Computed values

When L12 Pd3Au (space group Pm-3m) is calculated with DFT (r2SCAN) (remark: the magnetic order is undecided), the net magnetic moment is 0.19 μB/atom.
We ran r2SCAN+rVV10 on Sr2CaMoO6 (space group P21/c) and found that its net magnetic moment is 0.00 μB/atom.
When Ni6O5 (space group P4/mmm) is calculated with DFT (r2SCAN), the net magnetic moment is 0.00 μB/atom.
When IrSn2Sb (space group Cmce) is calculated with DFT (r2SCAN), the net magnetic moment is 0.00 μB/atom.